NbWO4 (I41md); HISS; DOS near EF (about ±0.4 eV): 0.270 states/eV per atom
trigonal Sn4S6SeTe (P3m1), V_S⁰ defect (site 5 of 6), 36-site supercell; mBEEF; DOS near EF (about ±0.4 eV): 0.150 states/eV per atom